Ge$_{8}$S$_{3}$SeSn$_{4}$Te$_{8}$ [P3m1]
functional: RPBE
remark: doubtful: it includes the strain energy of another functional's geometry
mixing energy relative to SnGe$_{2}$SeTe$_{2}$ and SnGe$_{2}$STe$_{2}$ in the P3m1 structure: 0.323 meV atom⁻¹